formula	case	functional	remark	result
amorphous In-Ga oxide (In:Ga = 2:1)	O atom (bonded to 2 In and 1 Ga; to 3 In and 1 Ga without the defect; 3.78 Å from the defect) at an O vacancy with one H 4.3 Å away (charge -1; as H on metal; the missing O was bonded to 2 In and 1 Ga; the metals nearest to the vacant site are In at 1.8 Å, In at 2.0 Å, In at 2.2 Å, In at 2.3 Å and In at 3.8 Å)	r2SCAN meta-GGA	not checked against measurements; a learned potential made the glass; it may ionize in a larger cell; metals trap two of the electrons, and in HSE06 such forms are almost never as stable as charge +1; without the cell's charged background, about 0.2 eV higher per unit of positive charge; with the core hole its sign may differ	O 1s BE shift (initial state only) vs. mean O BE of the defect-free film 0.16 eV; initial-state O 1s core-level binding energy shift relative to the same atom in the defect-free structure -0.43 eV
amorphous gallium zinc oxide with an atomic Ga:Zn ratio of 2:1	O atom (bonded to 2 Ga and 1 Zn; 2.87 Å from the defect) at interstitial H (charge -1; as H on metal; nearest metals Ga at 1.5 Å, Ga at 3.3 Å, Zn at 3.3 Å, Ga at 3.3 Å and Ga at 3.4 Å)	r2SCAN meta-GGA	not checked against measurements; a learned potential made the glass; usually not the lowest form at this charge; includes a lasting rearrangement of the glass; without the cell's charged background, about 0.2 eV higher per unit of positive charge; with the core hole its sign may differ	O 1s BE shift (initial state only) vs. mean O BE of the defect-free film -0.33 eV; initial-state O 1s core-level binding energy shift relative to the same atom in the defect-free structure -0.35 eV
amorphous indium zinc oxide with an atomic In:Zn ratio of 5:1	O atom (bonded to 4 In; to 3 In without the defect; 3.23 Å from the defect) at interstitial H (charge -1; as a hydroxyl; nearest metals In at 2.6 Å, In at 3.0 Å, In at 3.0 Å, In at 3.3 Å and In at 3.3 Å)	r2SCAN meta-GGA	not checked against measurements; a learned potential made the glass; the structure isn't a minimum in HSE06; it may ionize in a larger cell; metals trap two of the electrons, and in HSE06 such forms are almost never as stable as charge +1; includes a lasting rearrangement of the glass; without the cell's charged background, about 0.2 eV higher per unit of positive charge; with the core hole its sign may differ	O 1s BE shift (initial state only) vs. mean O BE of the defect-free film 0.17 eV; initial-state O 1s core-level binding energy shift relative to the same atom in the defect-free structure 0.34 eV
amorphous gallium zinc oxide with an atomic Ga:Zn ratio of 1:5	O atom (bonded to 3 Zn; to 4 Zn without the defect; 1.65 Å from the defect) at interstitial H (charge +1; as a hydroxyl; nearest metals Zn at 2.4 Å, Zn at 2.5 Å, Zn at 2.5 Å, Zn at 2.6 Å and Zn at 2.6 Å)	r2SCAN meta-GGA	not checked against measurements; a learned potential made the glass; without the cell's charged background, about 0.2 eV higher per unit of positive charge; with the core hole its sign may differ	O 1s BE shift (initial state only) vs. mean O BE of the defect-free film -0.15 eV; initial-state O 1s core-level binding energy shift relative to the same atom in the defect-free structure -0.22 eV
amorphous In-Ga oxide (In:Ga = 1:2)	O atom (neighbours Ga at 1.83 Å (which has 4 O), Ga at 1.85 Å (4 O), In at 2.09 Å (6 O); 3.5 Å from the defect) at an O vacancy (charge +2; the missing O was bonded to 1 In and 2 Ga; nearest metals In at 2.4 Å, Ga at 2.5 Å, Ga at 2.6 Å, Ga at 2.8 Å and Ga at 3.2 Å)	r2SCAN meta-GGA	not checked against measurements; a learned potential made the glass; includes a lasting rearrangement of the glass; without the cell's charged background, about 0.2 eV higher per unit of positive charge; with the core hole its sign may differ	O 1s BE shift (initial state only) vs. mean O BE of the defect-free film -0.15 eV; initial-state O 1s core-level binding energy shift relative to the same atom in the defect-free structure -0.73 eV
amorphous indium zinc oxide with an atomic In:Zn ratio of 1:5	O atom (bonded to 2 In and 1 Zn; to 3 In and 1 Zn without the defect; 3.02 Å from the defect) at an O vacancy (charge 0; the missing O was bonded to 1 In and 3 Zn; nearest metals Zn at 1.6 Å, Zn at 2.1 Å, Zn at 2.3 Å, In at 2.6 Å and Zn at 3.3 Å)	r2SCAN meta-GGA	not checked against measurements; a learned potential made the glass; with the core hole its sign may differ	O 1s BE shift (initial state only) vs. mean O BE of the defect-free film -0.09 eV; initial-state O 1s core-level binding energy shift relative to the same atom in the defect-free structure -0.04 eV
amorphous Ga-Zn oxide (Ga:Zn = 5:1)	O atom (bonded to 3 Ga; 3.04 Å from the defect) at interstitial H (charge -1; as H on metal; nearest metals Ga at 1.5 Å, Ga at 2.7 Å, Ga at 2.8 Å, Ga at 3.2 Å and Zn at 3.4 Å)	r2SCAN meta-GGA	not checked against measurements; a learned potential made the glass; usually not the lowest form at this charge; without the cell's charged background, about 0.2 eV higher per unit of positive charge; with the core hole its sign may differ	O 1s BE shift (initial state only) vs. mean O BE of the defect-free film 0.45 eV; initial-state O 1s core-level binding energy shift relative to the same atom in the defect-free structure -0.20 eV
amorphous In-Ga-Zn-O (In:Ga:Zn = 2:3:1)	O atom (neighbours Ga at 1.82 Å (which has 4 O), Ga at 1.84 Å (4 O), Zn at 2.09 Å (5 O)), defect-free, quenched sample 5	r2SCAN meta-GGA	not checked against measurements; a learned potential made the glass	O 1s BE shift (initial state only) vs. mean O BE of the defect-free film 0.01 eV
amorphous In-Zn oxide (In:Zn = 2:1)	O atom (bonded to 3 In and 1 Zn; 2.72 Å from the defect) at interstitial H (charge -1; as H on metal; nearest metals Zn at 1.9 Å, In at 2.0 Å, Zn at 2.1 Å, Zn at 2.8 Å and In at 3.3 Å)	r2SCAN meta-GGA	not checked against measurements; a learned potential made the glass; usually not the lowest form at this charge; without the cell's charged background, about 0.2 eV higher per unit of positive charge; with the core hole its sign may differ	O 1s BE shift (initial state only) vs. mean O BE of the defect-free film -0.45 eV; initial-state O 1s core-level binding energy shift relative to the same atom in the defect-free structure -0.29 eV
amorphous Ga-Zn oxide (Ga:Zn = 1:2)	O atom (bonded to 4 Zn; 3.16 Å from the defect) at an O vacancy holding one H (charge -1; as H on metal; the missing O was bonded to 4 Zn; nearest metals Zn at 1.8 Å, Zn at 1.8 Å, Zn at 2.0 Å, Zn at 2.2 Å and Ga at 3.1 Å)	r2SCAN meta-GGA	not checked against measurements; a learned potential made the glass; it may ionize in a larger cell; metals trap two of the electrons, and in HSE06 such forms are almost never as stable as charge +1; without the cell's charged background, about 0.2 eV higher per unit of positive charge; with the core hole its sign may differ	O 1s BE shift (initial state only) vs. mean O BE of the defect-free film 0.15 eV; initial-state O 1s core-level binding energy shift relative to the same atom in the defect-free structure -0.01 eV
amorphous In-Ga-Zn oxide (In:Ga:Zn = 3:2:1)	O atom (bonded to 1 In and 2 Ga; 2.65 Å from the defect) at interstitial H (charge -1; as a hydroxyl; nearest metals Ga at 2.3 Å, Ga at 2.5 Å, In at 2.6 Å, In at 3.1 Å and In at 3.2 Å)	r2SCAN meta-GGA	not checked against measurements; a learned potential made the glass; metals trap two of the electrons, and in HSE06 such forms are almost never as stable as charge +1; includes a lasting rearrangement of the glass; without the cell's charged background, about 0.2 eV higher per unit of positive charge; with the core hole its sign may differ	O 1s BE shift (initial state only) vs. mean O BE of the defect-free film 0.45 eV; initial-state O 1s core-level binding energy shift relative to the same atom in the defect-free structure 0.07 eV
amorphous indium gallium oxide with an atomic In:Ga ratio of 1:5	O atom (bonded to 1 In and 2 Ga; 3.91 Å from the defect) at interstitial H (charge +1; as a hydroxyl; nearest metals Ga at 2.5 Å, In at 2.6 Å, Ga at 2.6 Å, Ga at 2.7 Å and In at 2.8 Å)	r2SCAN meta-GGA	not checked against measurements; a learned potential made the glass; without the cell's charged background, about 0.2 eV higher per unit of positive charge; with the core hole its sign may differ	O 1s BE shift (initial state only) vs. mean O BE of the defect-free film 0.29 eV; initial-state O 1s core-level binding energy shift relative to the same atom in the defect-free structure 0.07 eV
amorphous In-Ga-Zn oxide (In:Ga:Zn = 4:1:1)	O atom (bonded to 3 In and 1 Zn; 2.77 Å from the defect) at an O vacancy holding one H (charge +1; as H on metal; the missing O was bonded to 2 In, 1 Ga and 1 Zn; nearest metals Ga at 1.6 Å, Zn at 2.1 Å, In at 2.4 Å, In at 2.5 Å and Ga at 3.2 Å)	r2SCAN meta-GGA	not checked against measurements; a learned potential made the glass; without the cell's charged background, about 0.2 eV higher per unit of positive charge; with the core hole its sign may differ	O 1s BE shift (initial state only) vs. mean O BE of the defect-free film -0.02 eV; initial-state O 1s core-level binding energy shift relative to the same atom in the defect-free structure 0.16 eV
amorphous In-Ga-Zn-O (In:Ga:Zn = 3:1:2)	O atom (bonded to 2 In and 2 Zn; 3.76 Å from the defect) at an O vacancy with one H 4.4 Å away (charge -1; as H on metal; the missing O was bonded to 3 In; the metals nearest to the vacant site are In at 1.5 Å, In at 2.2 Å, Ga at 2.5 Å, In at 2.7 Å and In at 3.5 Å)	r2SCAN meta-GGA	not checked against measurements; a learned potential made the glass; it may ionize in a larger cell; metals trap two of the electrons, and in HSE06 such forms are almost never as stable as charge +1; includes a lasting rearrangement of the glass; without the cell's charged background, about 0.2 eV higher per unit of positive charge; with the core hole its sign may differ	O 1s BE shift (initial state only) vs. mean O BE of the defect-free film -0.11 eV; initial-state O 1s core-level binding energy shift relative to the same atom in the defect-free structure 0.04 eV
amorphous In-Ga-Zn-O (In:Ga:Zn = 5:1:3)	O atom (bonded to 2 In and 2 Zn; 3.65 Å from the defect) at an O vacancy holding one H (charge +1; as H on metal; the missing O was bonded to 2 In and 2 Zn; nearest metals Zn at 1.8 Å, In at 2.2 Å, In at 2.2 Å, Zn at 2.9 Å and Zn at 3.5 Å)	r2SCAN meta-GGA	not checked against measurements; a learned potential made the glass; without the cell's charged background, about 0.2 eV higher per unit of positive charge; with the core hole its sign may differ	O 1s BE shift (initial state only) vs. mean O BE of the defect-free film -0.05 eV; initial-state O 1s core-level binding energy shift relative to the same atom in the defect-free structure 0.04 eV
amorphous In-Ga-Zn-O (In:Ga:Zn = 10:1:1)	O atom (bonded to 4 In; 2.54 Å from the defect) at an O vacancy (charge 0; the missing O was bonded to 4 In; nearest metals In at 1.7 Å, In at 2.0 Å, In at 2.5 Å, In at 2.9 Å and Zn at 3.7 Å)	r2SCAN meta-GGA	not checked against measurements; a learned potential made the glass; with the core hole its sign may differ	O 1s BE shift (initial state only) vs. mean O BE of the defect-free film 0.31 eV; initial-state O 1s core-level binding energy shift relative to the same atom in the defect-free structure 0.20 eV
amorphous In-Ga-Zn-O (In:Ga:Zn = 5:1:6)	O atom (bonded to 1 In and 3 Zn; 3.07 Å from the defect) (the higher in shift of 2 such) at an O vacancy (charge 0; the missing O was bonded to 4 Zn; nearest metals Zn at 1.5 Å, Zn at 1.6 Å, Zn at 1.7 Å, Zn at 2.9 Å and Zn at 3.2 Å)	r2SCAN meta-GGA	not checked against measurements; a learned potential made the glass; with the core hole its sign may differ	O 1s BE shift (initial state only) vs. mean O BE of the defect-free film 0.22 eV; initial-state O 1s core-level binding energy shift relative to the same atom in the defect-free structure 0.00 eV
amorphous indium zinc oxide with an atomic In:Zn ratio of 1:1	O atom (bonded to 4 In; 2.96 Å from the defect) at interstitial H (charge +1; as a hydroxyl; nearest metals Zn at 2.5 Å, In at 2.6 Å, In at 2.6 Å, In at 2.7 Å and In at 3.1 Å)	r2SCAN meta-GGA	not checked against measurements; a learned potential made the glass; includes a lasting rearrangement of the glass; without the cell's charged background, about 0.2 eV higher per unit of positive charge; with the core hole its sign may differ	O 1s BE shift (initial state only) vs. mean O BE of the defect-free film 0.37 eV; initial-state O 1s core-level binding energy shift relative to the same atom in the defect-free structure 0.11 eV
low-density a-InGaZnO4 (ρ = 5.53 g/cm³)	O atom (bonded to 1 In and 2 Ga; 3.35 Å from the defect) at an O vacancy with one H 2.7 Å away (charge -1; as H on metal; the missing O was bonded to 2 In and 1 Zn; the metals nearest to the vacant site are Zn at 1.7 Å, In at 1.7 Å, In at 2.3 Å, Zn at 3.2 Å and In at 3.3 Å)	r2SCAN meta-GGA	not checked against measurements; a learned potential made the glass; metals trap two of the electrons, and in HSE06 such forms are almost never as stable as charge +1; without the cell's charged background, about 0.2 eV higher per unit of positive charge; with the core hole its sign may differ	O 1s BE shift (initial state only) vs. mean O BE of the defect-free film 0.08 eV; initial-state O 1s core-level binding energy shift relative to the same atom in the defect-free structure -0.03 eV
a-Ga2O3	O atom (bonded to 3 Ga; 2.98 Å from the defect) at an O vacancy (charge +2; the missing O was bonded to 3 Ga; nearest metals Ga at 1.6 Å, Ga at 2.5 Å, Ga at 2.7 Å, Ga at 3.2 Å and Ga at 3.3 Å)	r2SCAN meta-GGA	not checked against measurements; a learned potential made the glass; without the cell's charged background, about 0.2 eV higher per unit of positive charge; with the core hole its sign may differ	O 1s BE shift (initial state only) vs. mean O BE of the defect-free film 1.03 eV; initial-state O 1s core-level binding energy shift relative to the same atom in the defect-free structure 0.64 eV
amorphous In-Ga-Zn oxide (In:Ga:Zn = 4:2:3)	O atom (bonded to 2 In and 1 Zn; 3.05 Å from the defect) at an O vacancy (charge +2; the missing O was bonded to 2 In, 1 Ga and 1 Zn; nearest metals In at 2.1 Å, Zn at 2.3 Å, Ga at 2.5 Å, In at 2.7 Å and In at 3.4 Å)	r2SCAN meta-GGA	not checked against measurements; a learned potential made the glass; without the cell's charged background, about 0.2 eV higher per unit of positive charge; with the core hole its sign may differ	O 1s BE shift (initial state only) vs. mean O BE of the defect-free film -0.23 eV; initial-state O 1s core-level binding energy shift relative to the same atom in the defect-free structure 0.09 eV
amorphous In-Ga-Zn-O (In:Ga:Zn = 1:2:1)	O atom (bonded to 3 In and 1 Ga; 3.75 Å from the defect) at an O vacancy (charge +2; the missing O was bonded to 1 In, 2 Ga and 1 Zn; nearest metals In at 2.2 Å, Ga at 2.3 Å, Ga at 2.3 Å, Zn at 2.4 Å and Ga at 3.2 Å)	r2SCAN meta-GGA	not checked against measurements; a learned potential made the glass; includes a lasting rearrangement of the glass; without the cell's charged background, about 0.2 eV higher per unit of positive charge; with the core hole its sign may differ	O 1s BE shift (initial state only) vs. mean O BE of the defect-free film 0.24 eV; initial-state O 1s core-level binding energy shift relative to the same atom in the defect-free structure 0.27 eV
a-In2O3	O atom (of a hydroxyl; neighbours In at 2.22 Å (which has 5 O), In at 2.30 Å (6 O), In at 2.38 Å (6 O); H at 0.980 Å; 0.98 Å from the defect) at interstitial H (charge +1; as a hydroxyl; nearest metals In at 2.4 Å, In at 2.6 Å, In at 2.7 Å, In at 2.9 Å and In at 3.0 Å)	r2SCAN meta-GGA	not checked against measurements; a learned potential made the glass; without the cell's charged background, about 0.2 eV higher per unit of positive charge; with the core hole its sign may differ	O 1s BE shift (initial state only) vs. mean O BE of the defect-free film 0.90 eV; initial-state O 1s core-level binding energy shift relative to the same atom in the defect-free structure 1.32 eV
amorphous In-Ga-Zn-O (In:Ga:Zn = 1:3:2)	O atom (neighbours Zn at 1.83 Å (which has 4 O), Ga at 1.83 Å (4 O), Zn at 1.92 Å (4 O); 2.37 Å from the defect) at an O vacancy with one H 2.6 Å away (charge -1; as H on metal; the missing O was bonded to 1 Ga and 3 Zn; the metals nearest to the vacant site are Ga at 1.5 Å, Zn at 1.7 Å, Zn at 1.8 Å, Zn at 3.0 Å and Ga at 3.3 Å)	r2SCAN meta-GGA	not checked against measurements; a learned potential made the glass; metals trap two of the electrons, and in HSE06 such forms are almost never as stable as charge +1; without the cell's charged background, about 0.2 eV higher per unit of positive charge; with the core hole its sign may differ	O 1s BE shift (initial state only) vs. mean O BE of the defect-free film -0.76 eV; initial-state O 1s core-level binding energy shift relative to the same atom in the defect-free structure -1.01 eV
amorphous In-Ga-Zn-O (In:Ga:Zn = 2:1:1)	O atom (bonded to 3 In and 1 Zn; to 2 In and 1 Zn without the defect; 3.75 Å from the defect) at an O vacancy with one H 3.1 Å away (charge -1; as H on metal; the missing O was bonded to 1 Ga and 2 Zn; the metals nearest to the vacant site are Zn at 1.6 Å, Ga at 1.6 Å, Zn at 2.2 Å, Zn at 2.6 Å and In at 3.3 Å)	r2SCAN meta-GGA	not checked against measurements; a learned potential made the glass; the structure isn't a minimum in HSE06; it may ionize in a larger cell; metals trap two of the electrons, and in HSE06 such forms are almost never as stable as charge +1; without the cell's charged background, about 0.2 eV higher per unit of positive charge; with the core hole its sign may differ	O 1s BE shift (initial state only) vs. mean O BE of the defect-free film -0.19 eV; initial-state O 1s core-level binding energy shift relative to the same atom in the defect-free structure -0.32 eV
amorphous In-Ga oxide (In:Ga = 1:1)	O atom (bonded to 1 In and 2 Ga; 3.22 Å from the defect) at interstitial H (charge -1; as H on metal; nearest metals In at 1.8 Å, Ga at 2.9 Å, Ga at 3.0 Å, Ga at 3.2 Å and Ga at 3.3 Å)	r2SCAN meta-GGA	not checked against measurements; a learned potential made the glass; usually not the lowest form at this charge; without the cell's charged background, about 0.2 eV higher per unit of positive charge; with the core hole its sign may differ	O 1s BE shift (initial state only) vs. mean O BE of the defect-free film -0.44 eV; initial-state O 1s core-level binding energy shift relative to the same atom in the defect-free structure -0.01 eV
amorphous In-Ga-Zn oxide (In:Ga:Zn = 2:1:3)	O atom (bonded to 1 In, 2 Ga and 1 Zn; 2.94 Å from the defect) at interstitial H (charge +1; as a hydroxyl; nearest metals Zn at 2.4 Å, Zn at 2.5 Å, In at 2.5 Å, Ga at 2.7 Å and In at 2.7 Å)	r2SCAN meta-GGA	not checked against measurements; a learned potential made the glass; includes a lasting rearrangement of the glass; without the cell's charged background, about 0.2 eV higher per unit of positive charge; with the core hole its sign may differ	O 1s BE shift (initial state only) vs. mean O BE of the defect-free film 0.79 eV; initial-state O 1s core-level binding energy shift relative to the same atom in the defect-free structure 0.12 eV
amorphous In-Ga-Zn-O (In:Ga:Zn = 1:1:2)	O atom (bonded to 2 In, 1 Ga and 1 Zn; 2.99 Å from the defect) at an O vacancy holding one H (charge -1; as H on metal; the missing O was bonded to 1 In, 1 Ga and 2 Zn; nearest metals In at 2.0 Å, Zn at 2.0 Å, Zn at 2.1 Å, Ga at 2.2 Å and Zn at 3.4 Å)	r2SCAN meta-GGA	not checked against measurements; a learned potential made the glass; metals trap two of the electrons, and in HSE06 such forms are almost never as stable as charge +1; without the cell's charged background, about 0.2 eV higher per unit of positive charge; with the core hole its sign may differ	O 1s BE shift (initial state only) vs. mean O BE of the defect-free film 0.02 eV; initial-state O 1s core-level binding energy shift relative to the same atom in the defect-free structure -0.42 eV
amorphous In-Ga-Zn oxide (In:Ga:Zn = 1:4:1)	O atom (bonded to 3 Ga; 3.24 Å from the defect) at interstitial H (charge +1; as a hydroxyl; nearest metals Ga at 2.4 Å, Zn at 2.5 Å, Ga at 3.1 Å, Ga at 3.2 Å and Ga at 3.3 Å)	r2SCAN meta-GGA	not checked against measurements; a learned potential made the glass; includes a lasting rearrangement of the glass; without the cell's charged background, about 0.2 eV higher per unit of positive charge; with the core hole its sign may differ	O 1s BE shift (initial state only) vs. mean O BE of the defect-free film 0.61 eV; initial-state O 1s core-level binding energy shift relative to the same atom in the defect-free structure 0.19 eV
amorphous In-Ga-Zn-O (In:Ga:Zn = 2:1:2)	O atom (bonded to 2 In, 1 Ga and 1 Zn; 3.69 Å from the defect) at interstitial H (charge +1; as a hydroxyl; nearest metals Zn at 2.5 Å, Zn at 2.6 Å, In at 2.8 Å, In at 2.8 Å and In at 3.2 Å)	r2SCAN meta-GGA	not checked against measurements; a learned potential made the glass; includes a lasting rearrangement of the glass; without the cell's charged background, about 0.2 eV higher per unit of positive charge; with the core hole its sign may differ	O 1s BE shift (initial state only) vs. mean O BE of the defect-free film -0.13 eV; initial-state O 1s core-level binding energy shift relative to the same atom in the defect-free structure 0.51 eV
amorphous In-Ga oxide (In:Ga = 3:1)	O atom (bonded to 2 In and 2 Ga; 3.80 Å from the defect) at interstitial H (charge -1; as H on metal; nearest metals In at 1.7 Å, In at 2.1 Å, In at 2.9 Å, Ga at 3.0 Å and In at 3.6 Å)	r2SCAN meta-GGA	not checked against measurements; a learned potential made the glass; usually not the lowest form at this charge; includes a lasting rearrangement of the glass; without the cell's charged background, about 0.2 eV higher per unit of positive charge; with the core hole its sign may differ	O 1s BE shift (initial state only) vs. mean O BE of the defect-free film 0.26 eV; initial-state O 1s core-level binding energy shift relative to the same atom in the defect-free structure 0.07 eV